Calculated properties

According to CCSD(T)//ωB97X-D3(BJ), the abstraction reaction GeCl4 + GeH3 → GeCl3 + GeH3Cl in the gas phase has a 298 K reaction enthalpy of -18.5 kJ/mol.

At the CCSD(T)//ωB97X-D3(BJ) level, the gas-phase protolysis Pt(CH3)(NH2)2Cp + NH3 → Pt(NH2)3Cp + CH4 (remark: the same calculation in ωB97M-V missed its lab check on transition metals' reaction enthalpies; a ground state's spin is unsure) shows a 298 K reaction enthalpy of 32.1 kJ/mol.

According to PBE0-D3(BJ)//ωB97X-D3(BJ), the bimolecular gas-phase exchange TaHCl4 + BH3 → TaH2Cl3 + BH2Cl (remark: not checked against measurements) has a 298 K reaction enthalpy of 43.7 kJ/mol.

At the ωB97M-V//ωB97X-D3(BJ) level, the bimolecular gas-phase exchange WBr5 + AlI3 → WBr4I + AlBrI2 (remark: not checked against measurements; strong spin-orbit coupling is left out) shows a 298 K reaction enthalpy of -7.6 kJ/mol, a ΔG of reaction at 100 °C and 1 bar of -11.4 kJ/mol, a ΔG of reaction at 200 °C and 1 bar of -12.3 kJ/mol, a ΔG of reaction at 300 °C and 1 bar of -13.1 kJ/mol and a ΔG of reaction at 400 °C and 1 bar of -13.9 kJ/mol.

At the PW6B95-D3(BJ)//ωB97X-D3(BJ) level, the gas-phase abstraction Cu(Me-amd) + NH2 → Cu(CH3NC(CH3)NCH2) + NH3 (Me-amd: N,N'-dimethylacetamidinate) (remark: the same calculation in ωB97M-V missed its lab check on transition metals' reaction enthalpies) shows a 298 K reaction enthalpy of -123.3 kJ/mol.

According to CCSD(T)//ωB97X-D3(BJ), the bimolecular gas-phase exchange SiCl2(CH3)2 + Al(CH3)3 → SiCl(CH3)3 + Al(CH3)2Cl (remark: not checked against measurements) has a 298 K reaction enthalpy of -76.2 kJ/mol.

At the PBE0-D3(BJ)//ωB97X-D3(BJ) level, the bimolecular gas-phase exchange MoOCl3 + Al(C2H5)3 → MoO(C2H5)Cl2 + Al(C2H5)2Cl (remark: not checked against measurements) shows a 298 K reaction enthalpy of -97.2 kJ/mol.

According to PW6B95-D3(BJ)//ωB97X-D3(BJ), the gas-phase abstraction Pt(CH3)2(cod) + Br → Pt(CH2)(CH3)(cod) + HBr (cod: 1,5-cyclooctadiene) (remark: the same calculation in ωB97M-V missed its lab check on transition metals' reaction enthalpies) has a 298 K reaction enthalpy of 39.1 kJ/mol.

According to CCSD(T)//ωB97X-D3(BJ), the bimolecular gas-phase exchange ScBr3 + SiCl(CH3)3 → ScBr2Cl + SiBr(CH3)3 (remark: not checked against measurements) has a 298 K reaction enthalpy of 4.6 kJ/mol.

At the ωB97M-V//ωB97X-D3(BJ) level, the gas-phase ligand exchange TiCpCl3 + AlH3 → TiHCl3 + AlH2Cp (remark: not checked against measurements) shows a 298 K reaction enthalpy of 104.2 kJ/mol, a ΔG of reaction at 100 °C and 1 bar of 93.6 kJ/mol, a ΔG of reaction at 200 °C and 1 bar of 90.9 kJ/mol, a ΔG of reaction at 300 °C and 1 bar of 88.2 kJ/mol and a ΔG of reaction at 400 °C and 1 bar of 85.5 kJ/mol.

At the r2SCAN-D4//ωB97X-D3(BJ) level, the abstraction reaction TiBr4 + GeH3 → TiBr3 + GeH3Br in the gas phase (remark: the same calculation in ωB97M-V missed its lab check on transition metals' reaction enthalpies) shows a 298 K reaction enthalpy of -10.0 kJ/mol.

According to ωB97M-V//ωB97X-D3(BJ), the gas-phase protolysis SiH(N(CH3)2)3 + HBr → SiBr(N(CH3)2)3 + H2 has a 298 K reaction enthalpy of -103.6 kJ/mol, a ΔG of reaction at 100 °C and 1 bar of -95.8 kJ/mol, a ΔG of reaction at 200 °C and 1 bar of -93.8 kJ/mol, a ΔG of reaction at 300 °C and 1 bar of -92.0 kJ/mol and a ΔG of reaction at 400 °C and 1 bar of -90.2 kJ/mol.

According to CCSD(T)//ωB97X-D3(BJ), the bimolecular gas-phase exchange SnHCl + SiH4 → SnH2 + SiH3Cl (remark: not checked against measurements) has a 298 K reaction enthalpy of 49.5 kJ/mol.

At the PBE0-D3(BJ)//ωB97X-D3(BJ) level, the gas-phase oxidative addition RhCp(CO) + SiHCl3 → RhH(SiCl3)Cp(CO) (remark: the same calculation in ωB97M-V missed its lab check on transition metals' reaction enthalpies) shows a 298 K reaction enthalpy of -240.2 kJ/mol.

At the PBE0-D3(BJ)//ωB97X-D3(BJ) level, the gas-phase ligand exchange AlH2F + BH3 → AlH3 + BH2F (remark: not checked against measurements) shows a 298 K reaction enthalpy of 33.7 kJ/mol.

At the PBE0-D3(BJ)//ωB97X-D3(BJ) level, the gas-phase abstraction ReCl5 + SiCl3 → ReCl4 + SiCl4 (remark: the same calculation in ωB97M-V missed its lab check on transition metals' reaction enthalpies; strong spin-orbit coupling is left out) shows a 298 K reaction enthalpy of -181.4 kJ/mol.